First-principles data

compound  space group  case  method  result
vacancy-ordered double perovskite Cs2MoCl6  Fm-3m  neutral Mo vacancy, 36-atom cell, from the pure elements  MACE-MPA-0 (machine-learned potential)  defect formation enthalpy ΔHf 6.59 eV
NiSi2  Fm-3m  Bi_Si center, 1 out of 16  PET-MAD-S 1.6 (machine-learned potential)  energy of substitution 3.49 eV
AlBNSb(11-20) slab  R3m  10.2 Å thin film  GGA-PBEsol  ⟨dNN⟩ 1.793 angstrom; slab thickness between the outermost nuclei 9.614 angstrom; minimum distance between any two atoms 1.413 angstrom
MnTiI6  R3  nanosheet, 2L  GGA-PBE  highest spin magnetic moment among all atomic sites 4.690 μ_B